Calculated properties

optB86b-vdW run on Ga2V (P6222) finished: density of states N(E) averaged over approximately EF ± 0.2 eV = 0.875 states/eV per atom
PBE run on Ag5CuSn2 (Pmm2), +1.5% uniaxial strain along [100] finished: density of states N(E) averaged over approximately EF ± 0.2 eV = 0.294 states/eV per atom, E_strained − E_unstrained = 0.764 meV per atom, uniaxial normal stress (compression negative) = 0.841 GPa
rSCAN run on HfSe2Te2Zr (P-3m1), +3% biaxial strain in the (0001) plane, other dimensions held finished: density of states N(E) averaged over approximately EF ± 0.2 eV = 0.192 states/eV per atom
PBEsol run on fluorite-type LuH2 (Fm-3m) finished: density of states N(E) averaged over approximately EF ± 0.2 eV = 0.192 states/eV per atom, mean magnitude of the group velocity on the Fermi surface = 7.205 10⁵ m/s
SCAN run on rock-salt CV (Fm-3m) finished: density of states N(E) averaged over approximately EF ± 0.2 eV = 0.537 states/eV per atom, mean magnitude of the group velocity on the Fermi surface = 4.913 10⁵ m/s
PBE run on GeNiPdSi (Pmn21) finished: density of states N(E) averaged over approximately EF ± 0.2 eV = 0.278 states/eV per atom
PBE+D3 run on Al5In (P2/m), on the lattice of CdAl5 (remark: doubtful: the k-mesh, or the interpolation on it, may be too coarse) finished: density of states N(E) averaged over approximately EF ± 0.2 eV = 0.369 states/eV per atom
PBEsol run on TiB (Pnma), +1.12% shear strain between [001] and [010] finished: density of states N(E) averaged over approximately EF ± 0.2 eV = 0.496 states/eV per atom, E_strained − E_unstrained = 0.839 meV per atom, shearing stress = 2.305 GPa
BLYP run on Heusler AgAuZn2, +2.4% biaxial strain in the (001) plane, other dimensions held finished: density of states N(E) averaged over approximately EF ± 0.2 eV = 0.283 states/eV per atom, mean magnitude of the group velocity on the Fermi surface = 13.16 10⁵ m/s, E_strained − E_unstrained = 6.834 meV per atom, average in-plane stress (tensile positive) = 2.830 GPa
PBE run on CMoN4Nb4 (R3m), at 7.5 GPa finished: density of states N(E) averaged over approximately EF ± 0.2 eV = 0.447 states/eV per atom
r²SCAN run on MoN2Ta (Pmm2) finished: density of states N(E) averaged over approximately EF ± 0.2 eV = 0.383 states/eV per atom, mean magnitude of the group velocity on the Fermi surface = 4.484 10⁵ m/s
SCAN run on TiMoCN (R3m) finished: density of states N(E) averaged over approximately EF ± 0.2 eV = 0.369 states/eV per atom, mean magnitude of the group velocity on the Fermi surface = 5.456 10⁵ m/s